At the r²SCAN+D3(BJ)-ATM level, dititanium carbide (100) (Pnma) (14.9 Å film) shows a workfunction of 2.58 eV. According to HSE, intermetallic Ir2CoPt (11-20) (R3m) (8.1 Å film) (remark: doubtful) has a workfunction of 4.75 eV. According to HISS, intermetallic Zr2Sn (101) (I4/mcm) (6.6 Å film) has a workfunction of 3.52 eV. According to GGA-PBEsol, a vanadium-for-Ti substitution in a sheet of titanium(II) chloride (1 in 12) has a workfunction of 3.44 eV.